Computed values

Hf2Ru [P4/mmm]
functional: HSE06
density of states within about 0.2 eV of the Fermi level: 0.573 states/eV per atom

tetragonal In5PAs4 [I-4m2], +1.2% (001) biaxial strain
functional: PBEsol
energy relative to the unstrained cell: 1.776 meV/atom
mean in-plane stress, positive in tension: 0.863 GPa

In2AlGaTe4 [Cm]
functional: r2SCAN
electron effective mass: 0.39 electron masses

monoclinic Pb3Sn3SeS5 [Cm], +1.5% (100) biaxial strain
functional: r2SCAN
energy relative to the unstrained cell: 1.871 meV/atom
mean in-plane stress, positive in tension: 0.688 GPa

tetragonal Rb4SSe [P4/mmm]
functional: MS-B86bl
remark: doubtful
hole mass (harmonic mean over directions): 3.429 m_e

tetragonal Ta2Ru [I4/mmm]
functional: HSEsol
theoretical band gap: 0.00 eV

orthorhombic silica [Ibam], -3.6% (010) biaxial strain
functional: LDA
theoretical band gap: 5.71 eV
measured: unstrained SiO2 (amorphous, fused silica): band gap = 9.0 eV (298 K)

cubic Ba3MgO4 [Pm-3m]
functional: LDA
transverse speed of sound in a polycrystal: 2.841 km/s
elastic Debye temperature: 356.9 K

orthorhombic Ba2ScO3 [Immm], uniaxial ε_[001] = +1.5%, ε⊥ = 0
functional: r2SCAN
theoretical band gap: 0.00 eV

Rb2NaRhH6 [P-3m1]
functional: HSE06
formation energy: -0.41 eV per atom

rhombohedral In3Ga2P4Sb [R3m], +1.6% (0001) biaxial strain
functional: GFN1-xTB (tight binding)
energy relative to the unstrained cell: 4.270 meV/atom
mean in-plane stress, positive in tension: 1.638 GPa

hexagonal Hf4SiC2As [P-6m2]
functional: HSE06
density of states within about 0.2 eV of the Fermi level: 0.282 states/eV per atom